{"compound": "monoclinic MnN₂Se₂", "space_group": "C2/m, No. 12", "method": "r2SCAN+rVV10", "mean on site force constant (Mn) [N/m]": 178, "mean on site force constant (N) [N/m]": 796, "mean on site force constant (Se) [N/m]": 113}
{"compound": "orthorhombic Sc₃CoC₄", "space_group": "Immm, No. 71", "method": "r2SCAN", "mean on site force constant (Sc) [N/m]": 210, "mean on site force constant (Co) [N/m]": 218, "mean on site force constant (C) [N/m]": 269}
{"compound": "pentlandite-type Co₈RhS₈", "method": "r2SCAN", "mean on site force constant (Co) [N/m]": 235, "mean on site force constant (Rh) [N/m]": 196, "mean on site force constant (S) [N/m]": 231}
{"compound": "triclinic SbOF₃", "space_group": "P1̄, No. 2", "method": "r2SCAN+rVV10", "mean on site force constant (Sb) [N/m]": 708, "mean on site force constant (O) [N/m]": 287, "mean on site force constant (F) [N/m]": 167}
{"compound": "cubic Ag₂As₂O₇", "space_group": "Fd3̄m, No. 227", "method": "r2SCAN", "mean on site force constant (Ag) [N/m]": 174, "mean on site force constant (As) [N/m]": 428, "mean on site force constant (O) [N/m]": 213}
{"compound": "orthorhombic LiLa₄NiO₈", "space_group": "Cmmm, No. 65", "method": "r2SCAN+U", "mean on site force constant (Li) [N/m]": 84, "mean on site force constant (La) [N/m]": 186, "mean on site force constant (Ni) [N/m]": 481, "mean on site force constant (O) [N/m]": 146}
{"compound": "Sc5SiS4", "space_group": "I4/m", "method": "r2SCAN", "mean on site force constant (Sc) [N/m]": 106, "mean on site force constant (Si) [N/m]": 192, "mean on site force constant (S) [N/m]": 133}
{"compound": "rhombohedral NiBr₂", "space_group": "R3̄m, No. 166", "method": "r2SCAN+U+rVV10", "mean on site force constant (Ni) [N/m]": 104, "mean on site force constant (Br) [N/m]": 85}
{"compound": "triclinic FeS₂O₆", "space_group": "P1̄, No. 2", "method": "r2SCAN+U", "mean on site force constant (Fe) [N/m]": 152, "mean on site force constant (S) [N/m]": 948, "mean on site force constant (O) [N/m]": 349}
{"compound": "nitratine (NaNO₃)", "space_group": "R3̄c, No. 167", "method": "r2SCAN", "mean on site force constant (Na) [N/m]": 52, "mean on site force constant (N) [N/m]": 960, "mean on site force constant (O) [N/m]": 383}
{"compound": "Ni2In3", "space_group": "P-3m1", "method": "r2SCAN", "mean on site force constant (Ni) [N/m]": 93, "mean on site force constant (In) [N/m]": 118}
{"compound": "orthorhombic Sc₄BiS₂", "space_group": "Cmcm, No. 63", "method": "r2SCAN", "mean on site force constant (Sc) [N/m]": 112, "mean on site force constant (Bi) [N/m]": 113, "mean on site force constant (S) [N/m]": 168}
{"compound": "Mg2Pd3O8", "space_group": "C2/m", "method": "r2SCAN", "mean on site force constant (Mg) [N/m]": 145, "mean on site force constant (Pd) [N/m]": 626, "mean on site force constant (O) [N/m]": 237}
{"compound": "rhombohedral ScAl₂CON", "space_group": "R3̄m, No. 166", "method": "r2SCAN", "mean on site force constant (Sc) [N/m]": 229, "mean on site force constant (Al) [N/m]": 300, "mean on site force constant (C) [N/m]": 273, "mean on site force constant (O) [N/m]": 220, "mean on site force constant (N) [N/m]": 309}
{"compound": "Tb3ONSe2", "space_group": "C2/m", "method": "r2SCAN", "mean on site force constant (Tb) [N/m]": 191, "mean on site force constant (O) [N/m]": 162, "mean on site force constant (N) [N/m]": 203, "mean on site force constant (Se) [N/m]": 103}
{"compound": "ferroelectric LiNbO₃", "method": "r2SCAN", "mean on site force constant (Li) [N/m]": 48, "mean on site force constant (Nb) [N/m]": 511, "mean on site force constant (O) [N/m]": 216}
{"compound": "hexagonal CrSe₂", "space_group": "P6₃/mmc, No. 194", "method": "r2SCAN+rVV10", "mean on site force constant (Cr) [N/m]": 212, "mean on site force constant (Se) [N/m]": 133}
{"compound": "CaPtF6", "space_group": "P-31c", "method": "r2SCAN", "mean on site force constant (Ca) [N/m]": 136, "mean on site force constant (Pt) [N/m]": 870, "mean on site force constant (F) [N/m]": 156}
{"compound": "rhombohedral K₆SnBr₈", "space_group": "R3̄, No. 148", "method": "r2SCAN+rVV10", "mean on site force constant (K) [N/m]": 28, "mean on site force constant (Sn) [N/m]": 66, "mean on site force constant (Br) [N/m]": 33}
{"compound": "trigonal LaMgAuP₂", "space_group": "P3m1, No. 156", "method": "r2SCAN", "mean on site force constant (La) [N/m]": 120, "mean on site force constant (Mg) [N/m]": 84, "mean on site force constant (Au) [N/m]": 42, "mean on site force constant (P) [N/m]": 118}
{"compound": "monoclinic NiB₂S₄O₁₆", "space_group": "C2/c, No. 15", "method": "r2SCAN+U", "mean on site force constant (Ni) [N/m]": 185, "mean on site force constant (B) [N/m]": 472, "mean on site force constant (S) [N/m]": 1284, "mean on site force constant (O) [N/m]": 424}
{"compound": "tetragonal Zr₈C₄O", "space_group": "P4̄m2, No. 115", "method": "r2SCAN", "mean on site force constant (Zr) [N/m]": 199, "mean on site force constant (C) [N/m]": 192, "mean on site force constant (O) [N/m]": 115}
{"compound": "orthorhombic TiSn₃O₈", "space_group": "Immm, No. 71", "method": "r2SCAN", "mean on site force constant (Ti) [N/m]": 282, "mean on site force constant (Sn) [N/m]": 418, "mean on site force constant (O) [N/m]": 230}
{"compound": "monoclinic HgCd₅O₆", "space_group": "C2/m, No. 12", "method": "r2SCAN", "mean on site force constant (Hg) [N/m]": 114, "mean on site force constant (Cd) [N/m]": 127, "mean on site force constant (O) [N/m]": 97}